{"formula": "the reaction Ru(PhEt)(chd)(g) → Ru(s) + PhEt(g) + C6H6(g) + H2(g)", "case": "PhEt: ethylbenzene, chd: 1,3-cyclohexadiene", "xc": "r2SCAN+rVV10//rev-vdW-DF2", "remark": "this method missed its lab check, putting depositions too far uphill", "ΔE_elec of reaction [eV]": -0.83, "free energy change of the reaction at 200 °C, 1 bar of each gas [eV]": -2.51, "free energy change of the reaction at 300 °C, 1 bar of each gas [eV]": -2.81, "free energy change of the reaction at 400 °C, 1 bar of each gas [eV]": -3.11}
{"formula": "reaction AlH3(N(CH3)3)(g) + MoO2I2(g) → Mo(s) + 1/2 AlI3(g) + 1/2 AlI(g) + HCN(g) + 2 CO(g) + 11/2 H2(g)", "xc": "RPBE//rev-vdW-DF2", "remark": "this method missed its lab check, putting depositions too far uphill", "ΔE_elec of reaction [eV]": 4.95, "free energy change of the reaction at 200 °C, 1 bar of each gas [eV]": -0.90, "free energy change of the reaction at 300 °C, 1 bar of each gas [eV]": -1.90, "free energy change of the reaction at 400 °C, 1 bar of each gas [eV]": -2.91}